{"compound": "gaseous BH(SiH3)", "system": "name: hydrido(silyl)boron", "method": "ωB97M-V//ωB97X-D3(BJ)", "remark": "not checked against measurements", "adiabatic ionization energy [eV]": 7.45}
{"compound": "gaseous CH3CHOH", "method": "ωB97M-V//ωB97X-D3(BJ)", "remark": "not checked against measurements", "adiabatic ionization energy [eV]": 6.62}
{"compound": "gaseous YHCl", "system": "name: chlorohydridoyttrium", "method": "ωB97M-V//ωB97X-D3(BJ)", "remark": "not checked against measurements", "adiabatic ionization energy [eV]": 6.34}
{"compound": "gaseous Al(OH)2", "system": "name: dihydroxoaluminium", "method": "B2GP-PLYP-D3(BJ)//ωB97X-D3(BJ)", "remark": "not checked against measurements; a structure keeps a stray imaginary mode", "adiabatic ionization energy [eV]": 7.23}
{"compound": "gaseous SiHClBr2", "system": "name: dibromochlorosilane", "method": "r2SCAN-D4//ωB97X-D3(BJ)", "adiabatic ionization energy [eV]": 10.20}
{"compound": "gaseous Co(CO)3", "system": "name: tricarbonylcobalt", "method": "ωB97M-V//ωB97X-D3(BJ)", "remark": "unsure, as CCSD(T) disagrees", "adiabatic ionization energy [eV]": 6.86}
{"compound": "gaseous TiCl3I", "system": "name: trichloroiodotitanium", "method": "ωB97M-V//ωB97X-D3(BJ)", "remark": "not checked against measurements", "adiabatic ionization energy [eV]": 9.67}
{"compound": "gaseous SiOBr2", "system": "name: dibromooxosilicon", "method": "r2SCAN-D4//ωB97X-D3(BJ)", "adiabatic ionization energy [eV]": 10.17}